Simulation summary

* LiCdSb (F-43m): r²SCAN density ρ 5.36 g/cm3, E_coh 2.21 eV/atom
* CdLi₅O₃ (C2/m): r²SCAN magnetic moment per atom 0.00 μ_B/atom
* AlCl₃O₂S (P1̄): r2SCAN+D4 formation energy per atom -1.56 eV/atom
* perovskite H₃PdSr, temperature: 300: PET-MAD, anharmonic (SCPH), static frequency at 300 K, on a structure that the potential relaxed and DFT didn't static SCPH frequency of the lowest zone-center optical mode at 300 K using an MLIP 125 1/cm
* KNaSSe₂ (P2₁): r2SCAN+rVV10 (remark: without LO-TO splitting) ω_max(Γ) 357 1/cm
* Ca2MnAs2 (Cmc21): r²SCAN magnetic moment per atom 0.00 μ_B/atom
* ordered Na₀.₂₅Li₀.₇₅I (P3m1): r2SCAN+rVV10 V/N 32.8 A^3/atom
* orthorhombic HgO: r2SCAN+D4 density ρ 10.99 g/cm3, ΔE vs. competing phases -409 meV/atom [expt.: density = 11.1 g/cm³ (montroydite)]